* clean (100)-oriented TiN surface, reaction Ru(dmbd)(CO)3 → Ru(dmbd)(CO)2* + CO* (Ru(dmbd)(CO)3 = tricarbonyl(2,3-dimethylbutadiene)ruthenium) at a full inhibitor layer of ethanol (bound by EtOH → C2H5O* + ½ H2; 6.7 per nm²), 1.78 nm² supercell: optB88-vdW//r2SCAN+rVV10 (remark: not checked against measurements; an unconfirmed saddle) ETS relative to the separated reactants 1.40 eV, activation barrier relative to the adsorbed state 1.98 eV, change in transition-state energy due to the inhibitor (inhibited − uninhibited, most favorable site on each) 2.24 eV
* amorphous SiCN:H dielectric whose H atomic fraction is 39% (represented by Si36N22C28H54), reaction Si-C + HF → Si-F + H-C of one molecule with one Si-C bond, one reaction site selected for a low transition state, bond length 1.87 Å, 4 C on the attacked Si, 1 H and 3 Si on the leaving C, angles to that bond at C of 85°, 104° and 123°: rev-vdW-DF2 on r2SCAN+rVV10 geometries (remark: barely checked against measurements; the glass is a bond-switching model; probably about 0.2 eV too low, to judge by coupled cluster on molecules) energy of the activated complex relative to the free gas and the bare glass 0.53 eV, activation energy Ea from the lowest-energy pre-reaction state at the bond 1.08 eV
* clean (110)-oriented NiAl surface, reaction Hf(NMe2)4 → Hf(NMe2)3* + NMe2* (Hf(NMe2)4 = tetrakis(dimethylamido)hafnium) at a full inhibitor layer of aniline (bound by aniline → C6H6N* + ½ H2; 4.3 per nm²), less one molecule per cell,, 0.92 nm² supercell: r2SCAN+rVV10 (remark: not checked against measurements; a structure isn't fully relaxed; a surface atom is drawn up, over an unknown barrier; from a constrained structure, not a true saddle) ETS relative to the separated reactants 1.87 eV, change in transition-state energy due to the inhibitor (inhibited − uninhibited, most favorable site on each) 3.62 eV
* clean (111) surface of copper, reaction Hf(NMe2)4 → Hf(NMe2)3* + NMe2* (Hf(NMe2)4 = tetrakis(dimethylamido)hafnium) at a full inhibitor layer of ethanol (bound by EtOH → C2H5O* + ½ H2; 4.7 per nm²), less one molecule per cell,, 1.48 nm² supercell: rev-vdW-DF2//r2SCAN+rVV10 (remark: not checked against measurements; an unconfirmed saddle; the inhibitors move aside, over an unknown barrier) ETS relative to the separated reactants 0.33 eV, activation barrier relative to the adsorbed state 0.91 eV
* BPSG with an atomic ratio B:P:Si = 3:2:14 (modeled as Si28B6P4O75), reaction P-O + H2 → P-H + H-O of one molecule with one P-O bond, attack on P in one PO4 unit, breaking a representative 1.57 Å bond to the O that bridges 1 P and 1 Si at 128°: r2SCAN+rVV10 (remark: barely checked against measurements; the glass is a bond-switching model; probably about 0.2 eV too low, to judge by coupled cluster on molecules; the highest of 2 saddles; the H passes by way of another atom; a higher saddle may lie on the way) energy of the activated complex relative to the free gas and the bare glass 2.13 eV, activation energy Ea from the lowest-energy pre-reaction state at the bond 2.22 eV
* H-terminated Si(100)-(2×1), one H per surface dimer atom, reaction Si-H* + MoO2Cl2 → Si-Cl* + MoHO2Cl, 1.18 nm² supercell: rev-vdW-DF2//r2SCAN+rVV10 (remark: r2SCAN+rVV10 missed its lab check on barriers) ETS relative to the separated reactants 0.55 eV
* amorphous SiO2 with 4.1 OH per nm², reaction O-[C3H9Si]* + Ru(acac)2(CO)2 → O-Ru(acac)(CO)2* + [C3H9Si]acac (Ru(acac)2(CO)2 = bis(acetylacetonato)dicarbonylruthenium) at a full inhibitor layer of (dimethylamino)trimethylsilane (bound by SiMe3(NMe2) + H* → SiC3H9* + C2H7N; 2.8 per nm²), 1.45 nm² cell: rev-vdW-DF2//r2SCAN+rVV10 (remark: not checked against measurements; from a constrained structure, not a true saddle; one patch of a glass that a learned potential made; the slab has a lower form) ETS relative to the separated reactants 3.33 eV, activation barrier relative to the adsorbed state 4.08 eV
* a-Si3N4 surface bearing 4.3 NH2 groups and 4.3 NH groups per nm², reaction N-H* + HfCp(NMe2)3 → N-Hf(C5H5)(NMe2)2* + HNMe2 (HfCp(NMe2)3 = (cyclopentadienyl)tris(dimethylamido)hafnium) at a full inhibitor layer of acetic acid (bound by AcOH + NH2* → C2H3O2* + NH3; 4.3 per nm²), less one molecule per cell,, 1.16 nm² supercell: HSE06-D3(BJ)//r2SCAN+rVV10 (remark: not checked against measurements; its edge-sharing tetrahedra may be unusually reactive; one patch of a glass that a learned potential made; the slab has a lower form) ETS relative to the separated reactants 0.58 eV, activation barrier relative to the adsorbed state 1.50 eV, change in transition-state energy due to the inhibitor (inhibited − uninhibited, most favorable site on each) 1.18 eV, reaction energy with the products still adsorbed, referenced to the separated reactants -0.05 eV, reaction energy to the fully separated products, referenced to the separated reactants -0.97 eV
* hydroxylated monoclinic ZrO2(-111), with 4.5 bridging OH per nm², reaction [C6H6N]* + Ru(tmm)(CO)3 → [C6H6N]Ru(tmm)(CO)2* + CO (Ru(tmm)(CO)3 = tricarbonyl(trimethylenemethane)ruthenium) at a full inhibitor layer of aniline (bound by aniline + OH* → C6H6N* + H2O; 2.3 per nm²), less one molecule per cell,, 1.33 nm² cell: rev-vdW-DF2//r2SCAN+rVV10 (remark: not checked against measurements; an unconfirmed saddle) ETS relative to the separated reactants 1.20 eV, activation barrier relative to the adsorbed state 2.00 eV
* amorphous HfO2 with 6.7 OH per 100 Å² of surface, reaction HfCl4 → HfCl3* + Cl* at a full inhibitor layer of benzenethiol (bound by PhSH + OH* → C6H5S* + H2O; 4.2 per nm²), 1.19 nm² supercell: rev-vdW-DF2//r2SCAN+rVV10 (remark: not checked against measurements; one patch of a glass that a learned potential made) ETS relative to the separated reactants 0.60 eV, activation barrier relative to the adsorbed state 0.90 eV, change in transition-state energy due to the inhibitor (inhibited − uninhibited, most favorable site on each) 2.36 eV, reaction energy with the products still adsorbed, referenced to the separated reactants 0.31 eV
* w-CoO(0001) with a bridging OH density of 5.7 × 10¹⁴ cm⁻² (Co native oxide model), reaction C6H6N* + H2O → aniline + OH* at a full inhibitor layer of aniline (bound by aniline + OH* → C6H6N* + H2O; 3.6 per nm²), 1.40 nm² supercell: r2SCAN+rVV10 (remark: this method missed its lab check on layers' densities and losses) ETS relative to the separated reactants -0.61 eV, reaction energy with the products still adsorbed, referenced to the separated reactants -0.63 eV, reaction energy to the fully separated products, referenced to the separated reactants 0.29 eV, ΔE, separated reactants → separated products, annealed surface -0.10 eV, by-product desorption energy 0.91 eV
* Si4O5N2 (amorphous), reaction Si-N + H2O → Si-OH + H-N of one molecule with one Si-N bond, at one Si–N bond (1.75 Å) chosen for its low-lying transition state, where the attacked Si has 2 O and 2 N neighbors and the leaving N has 3 Si, at 115° and 129° to the bond: PBE0-D3(BJ) on r2SCAN+rVV10 geometries (remark: barely checked against measurements; a learned potential made the glass; probably about 0.2 eV too low, to judge by coupled cluster on molecules; the attacked bond doesn't fully break) energy of the activated complex relative to the free gas and the bare glass 0.04 eV, activation energy Ea from the lowest-energy pre-reaction state at the bond 0.61 eV
* clean (0001) surface of ruthenium, reaction [C6H13S]* + Ru(EtCp)2 → EtCp* + [C6H13S]Ru(EtCp) (Ru(EtCp)2 = bis(ethylcyclopentadienyl)ruthenium) at a full inhibitor layer of hexanethiol (bound by HexSH → C6H13S* + ½ H2; 5.7 per nm²), 1.57 nm² supercell: r2SCAN+rVV10 (remark: not checked against measurements; an inhibitor lifts off the surface, over an unknown barrier; from a constrained structure, not a true saddle) ETS relative to the separated reactants 6.42 eV, activation barrier relative to the adsorbed state 6.83 eV
* amorphous Al2O3 with 7.2 OH per nm², reaction O-H* + MoO2Cl2 → O-MoO2Cl* + HCl at a full inhibitor layer of pyrrole (bound by pyrrole + OH* → C4H4N* + H2O; 2.7 per nm²), 1.11 nm² cell: rev-vdW-DF2//r2SCAN+rVV10 (remark: not checked against measurements; one patch of a glass that a learned potential made; the slab has a lower form) ETS relative to the separated reactants 0.22 eV, activation barrier relative to the adsorbed state 1.19 eV, reaction energy with the products still adsorbed, referenced to the separated reactants -0.16 eV, reaction energy to the fully separated products, referenced to the separated reactants 0.12 eV
* amorphous TiO2 with 4.1 OH per 100 Å² of surface, reaction O-[C4H12NSi]* + Hf(NMe2)4 → O-Hf(NMe2)3* + [C4H12NSi]NMe2* (Hf(NMe2)4 = tetrakis(dimethylamido)hafnium) at a full inhibitor layer of bis(dimethylamino)dimethylsilane (bound by SiMe2(NMe2)2 + H* → SiC4H12N* + C2H7N; 2.0 per nm²), less one molecule per cell,, 1.46 nm² supercell: rev-vdW-DF2//r2SCAN+rVV10 (remark: not checked against measurements; from a constrained structure, not a true saddle; one patch of a glass that a learned potential made; the true top may be higher) ETS relative to the separated reactants 0.11 eV, activation barrier relative to the adsorbed state 1.70 eV
* a-WO3 surface (4.1 OH nm⁻²) representing the native oxide of tungsten, reaction [C4H12NSi]H* + Hf(NMe2)4 → [C4H12NSi]Hf(NMe2)3* + HNMe2 (Hf(NMe2)4 = tetrakis(dimethylamido)hafnium) at a full inhibitor layer of bis(dimethylamino)dimethylsilane (bound by SiMe2(NMe2)2 + 2 H* → SiC4H13N* + C2H7N; 2.0 per nm²), 1.46 nm² supercell: optB88-vdW//r2SCAN+rVV10 (remark: not checked against measurements; a structure isn't fully relaxed; from a constrained structure, not a true saddle; one patch of a glass that a learned potential made; other bonds change too; the reference layer relaxed to a lower form) ETS relative to the separated reactants 0.34 eV